First-principles data

TaW₂Mo (C2/c, no. 15), (001) surface plane, 9.0 Å thick film by r2SCAN+rVV10 -> density of states within about 0.2 eV of the Fermi energy 0.617 states/eV per atom
Mg3BN3 (P63/mmc), Zn substituting for B, 1 in 8 by r²SCAN (remark: doubtful: it includes the strain energy of another functional's geometry) -> substitutional energy 3.91 eV
LuAu2In (Fm-3m), Zn substituting for Au, 1 in 16 by PBE -> substitutional energy 0.74 eV
RhNiAl2 (P4/mmm) by PBE -> density of states within about 0.2 eV of the Fermi energy 0.439 states/eV per atom, mean Fermi speed 4.499 10⁵ m/s, modulus of rigidity (Hill average) 78.02 GPa, VRH Young's modulus 203.9 GPa, elastic stiffness c11 243.9 GPa, elastic stiffness c12 135.4 GPa
HfSi2C3 (Cmc21), (110) surface, 9.9 Å film by HSEsol -> computed bandgap energy 1.41 eV
ordered Mg₀.₅Zn₀.₅O (P4/mmm, no. 123), (110) surface plane, 8.4 Å thick film by SevenNet-0 (machine-learned potential) -> γ_surf 0.72 J m⁻²
MnP-type PtGe (Pnma), (100) surface, 5.8 Å film by PBE -> γ_surf 1.22 J m⁻²
rutile hafnium oxide (P4₂/mnm, no. 136), (001) surface plane, 14.6 Å thick film by PBE -> mean nearest-neighbour distance 2.030 angstrom, distance between the top and bottom atomic planes of the slab 12.97 angstrom, minimum atomic pair distance r_min 1.942 angstrom